We ran r2SCAN on r2SCAN+rVV10 geometries on a surface Hf atom (bonded to 5 O, and to F of the adsorbate; 1.3 Å below the adsorbate-free surface's top heavy atom) beside reacted F2 (split into 2 × F (on Hf)) on amorphous HfO2 surface with OH at an areal density of 6.7 nm⁻² (adsorbate coverage of 0.84 per nm²) (remark: one small patch, and a learned potential made the glass; other products may be lower) and found that its net Bader charge of the hafnium atom in the ground state is 2.72 e and its Hf Bader charge (core-hole state, incl. hole charge) is 2.90 e.